Within DFT (PBE), trigonal ordered MgSe₀.₂₅Te₀.₇₅ (No. 156) (biaxially strained by +1.5% in the (0001) plane, cell otherwise fixed) is found to have an E(ε) − E(0) of 3.664 meV atom⁻¹ and a direction-averaged in-plane stress σip (positive for tension) of 1.169 GPa. Within SevenNet-l3i5 (machine-learned potential), orthorhombic Cu₆ZnBi (No. 25) (-2% biaxial strain parallel to (010)) is found to have an E(ε) − E(0) of 3.667 meV atom⁻¹ and a direction-averaged in-plane stress σip (positive for tension) of -1.963 GPa. Within MACE-MPA-0 (machine-learned potential), triclinic YLaSiGeO₇ (No. 1) (biaxially strained by +3.6% in the (010) plane, cell otherwise fixed) is found to have an E(ε) − E(0) of 27.14 meV atom⁻¹ and a direction-averaged in-plane stress σip (positive for tension) of 7.632 GPa. monoclinic Li₄TiCO₆ (No. 5) (-3% biaxial strain parallel to (001)) was studied in DFT (PBEsol), where its E(ε) − E(0) equals 7.411 meV atom⁻¹ and its direction-averaged in-plane stress σip (positive for tension) equals -4.035 GPa. Within PET-MAD-S 1.6 (machine-learned potential), tetragonal La₂Ag₄TlCd (No. 123) (under +3.6% shear between [001] and [110]) is found to have an E(ε) − E(0) of 1.257 meV atom⁻¹ and a shearing stress (τ) of 0.460 GPa. orthorhombic Ti₃Ni₃Ga₂B (No. 38) (biaxially strained by +2% in the (001) plane, cell otherwise fixed) was studied in SevenNet-l3i5 (machine-learned potential) (remark: doubtful: it relaxed to a cell whose proportions differ from the given one's by over 8%), where its E(ε) − E(0) equals 9.451 meV atom⁻¹ and its direction-averaged in-plane stress σip (positive for tension) equals 5.551 GPa. GeSiO4 (P21/c) (+0.75% uniaxial strain along [001]) was studied in rigid-ion Morse (force field), where its E(ε) − E(0) equals 0.539 meV atom⁻¹ and its stress along the uniaxial loading direction (positive for tension) equals 2.673 GPa. Within GFN1-xTB (tight binding), monoclinic W₃S₅Se (No. 8) (+3% biaxial strain parallel to (001)) is found to have an E(ε) − E(0) of 21.40 meV atom⁻¹ and a direction-averaged in-plane stress σip (positive for tension) of 6.330 GPa. monoclinic GaAlO₃ (No. 8) (-3% biaxial strain parallel to (001)) was studied in PET-OMAD-S (machine-learned potential), where its E(ε) − E(0) equals 18.42 meV atom⁻¹ and its direction-averaged in-plane stress σip (positive for tension) equals -9.633 GPa. Within DFT (PBEsol), a two-dimensional (2D) nanosheet of Nb₃SnSe₂S₆ (biaxial strain ε∥ = +1.5%) is found to have an E(ε) − E(0) of 3.142 meV atom⁻¹ and a mean normal membrane stress (tension positive) of 1.096 N/m. A two-dimensional (2D) nanosheet of ordered Cd₀.₅Zn₀.₅Cl₂ (biaxial strain ε∥ = +2%) was studied in DFT (PBE), where its E(ε) − E(0) equals 3.515 meV atom⁻¹ and its mean normal membrane stress (tension positive) equals 0.878 N/m. Within vdW-DF-C09, rhombohedral ordered Mg₀.₅Hg₀.₅Se (No. 160) (+0.8% biaxial strain parallel to (0001)) is found to have an E(ε) − E(0) of 0.902 meV atom⁻¹ and a direction-averaged in-plane stress σip (positive for tension) of 0.625 GPa. Within GFN1-xTB (tight binding), In2GaN3 (Cm) (+2.4% uniaxial strain along [001]) is found to have an E(ε) − E(0) of 2.356 meV atom⁻¹ and a stress along the uniaxial loading direction (positive for tension) of 2.026 GPa. Within DFT-LDA, hexagonal CrVS₄ (No. 187) (biaxially strained by +1.5% in the (0001) plane, cell otherwise fixed) (remark: doubtful) is found to have an E(ε) − E(0) of 6.024 meV atom⁻¹ and a direction-averaged in-plane stress σip (positive for tension) of 3.942 GPa. tetragonal KNbO₂S (No. 99) (+3% biaxial strain parallel to (001)) was studied in DFT (PBE), where its E(ε) − E(0) equals 18.51 meV atom⁻¹ and its direction-averaged in-plane stress σip (positive for tension) equals 5.231 GPa. orthorhombic Mg₁₄SnSb (No. 38) (-2.4% biaxial strain parallel to (001)) was studied in DFT (PBEsol) (remark: doubtful), where its E(ε) − E(0) equals 7.985 meV atom⁻¹. Within GFN1-xTB (tight binding), SnSi4C5 (P3m1) (+1.5% biaxial strain in the (0001) plane, other dimensions held) is found to have an E(ε) − E(0) of 8.242 meV atom⁻¹ and a direction-averaged in-plane stress σip (positive for tension) of 7.306 GPa. Within PET-MAD-S 1.6 (machine-learned potential), trigonal InVC₂ (No. 156) (-2% [0001] uniaxial strain) is found to have an E(ε) − E(0) of 2.970 meV atom⁻¹ and a stress along the uniaxial loading direction (positive for tension) of -3.320 GPa. Within SevenNet-0 (machine-learned potential), monoclinic ordered Cd₀.₅Zn₀.₅Al₂O₄ (No. 8) (under +2.25% shear between [010] and [100]) is found to have an E(ε) − E(0) of 0.499 meV atom⁻¹ and a shearing stress (τ) of 0.684 GPa. Within DFT (PBEsol), orthorhombic ZrSi₂O₆ (No. 21) (uniaxially strained by -3% along [010], zero transverse strain) is found to have an E(ε) − E(0) of 6.434 meV atom⁻¹ and a stress along the uniaxial loading direction (positive for tension) of -3.632 GPa. Within PBE+D3(BJ), trigonal ZrSe₂ (No. 164) (+2% [1-100] uniaxial strain) is found to have an E(ε) − E(0) of 2.946 meV atom⁻¹ and a stress along the uniaxial loading direction (positive for tension) of 2.090 GPa. GeSi5C2 (Pmm2) (+1% biaxial strain in the (001) plane, other dimensions held) was studied in GFN1-xTB (tight binding), where its E(ε) − E(0) equals 2.976 meV atom⁻¹ and its direction-averaged in-plane stress σip (positive for tension) equals 2.904 GPa. Within DFT (PBE), tetragonal Cr₃P (No. 82) (+1.5% biaxial strain parallel to (001)) (remark: doubtful) is found to have an E(ε) − E(0) of 6.845 meV atom⁻¹ and a direction-averaged in-plane stress σip (positive for tension) of 6.018 GPa. Within PET-OMat-S (machine-learned potential), monoclinic NbAsI (No. 8) (-4.5% [100] uniaxial strain) is found to have an E(ε) − E(0) of 7.489 meV atom⁻¹ and a stress along the uniaxial loading direction (positive for tension) of -1.452 GPa. 2H-ZnSe (+0.75% biaxial strain parallel to (0001)) was studied in Stillinger-Weber (force field), where its E(ε) − E(0) equals 0.891 meV atom⁻¹ and its direction-averaged in-plane stress σip (positive for tension) equals 0.847 GPa. Within DFT (PBEsol), Li2H6SeSO10 (P1) (+1.6% biaxial strain in the (010) plane, other dimensions held) is found to have an E(ε) − E(0) of 1.064 meV atom⁻¹ and a direction-averaged in-plane stress σip (positive for tension) of 1.057 GPa. LiIO3 (P63) (+1% biaxial strain in the (0001) plane) was studied in PW91, where its E(ε) − E(0) equals 0.755 meV atom⁻¹ and its direction-averaged in-plane stress σip (positive for tension) equals 1.219 GPa. Within PET-OMat-S (machine-learned potential), rhombohedral Li₂Ag₄ZnPb (No. 166) (-2.4% biaxial strain parallel to (0001)) is found to have an E(ε) − E(0) of 6.891 meV atom⁻¹ and a direction-averaged in-plane stress σip (positive for tension) of -2.573 GPa. Al3InP4 (P-43m) (+0.5% biaxial strain in the (001) plane) was studied in SevenNet-l3i5 (machine-learned potential), where its E(ε) − E(0) equals 0.368 meV atom⁻¹ and its direction-averaged in-plane stress σip (positive for tension) equals 0.525 GPa. tetragonal Mn₂FeNi (No. 99) (+3% [100] uniaxial strain) was studied in SevenNet-l3i5 (machine-learned potential), where its E(ε) − E(0) equals 7.064 meV atom⁻¹ and its stress along the uniaxial loading direction (positive for tension) equals 6.322 GPa. Within r2SCAN meta-GGA, NbVO5 (Pmn21) (-2% uniaxial strain along [010]) (remark: doubtful) is found to have an E(ε) − E(0) of 2.675 meV atom⁻¹. Within MACE-MPA-0 (machine-learned potential), Pb3ZrTi2O9 (P4mm) (+2.25% biaxial strain in the (001) plane, other dimensions held) is found to have an E(ε) − E(0) of 10.68 meV atom⁻¹ and a direction-averaged in-plane stress σip (positive for tension) of 4.858 GPa.